{"formula": "LiMgPdSi", "sg": "F-43m", "xc": "r2SCAN", "shear modulus [GPa]": 45.1, "Young's modulus E [GPa]": 117}